DFT results

Crystal; Theory; Reacting Co-Cl bond length in reactant 1 [angstrom]; Mayer bond order of the reacting Co-Cl bond in the first reactant; Hirshfeld charge of Co in the first reactant [e]; R_Al–N (reacting bond in reactant 2) [angstrom]; BO_Mayer(Al–N) of the reacting bond in reactant 2; q_Hirshfeld(Al) in reactant 2 [e]
the gas-phase ligand exchange CoCl2 + Al(N(CH3)2)3 → Co(N(CH3)2)Cl + Al(N(CH3)2)2Cl; ωB97X-D3(BJ); 2.09; 1.13; 0.44; 1.78; 1.11; 0.58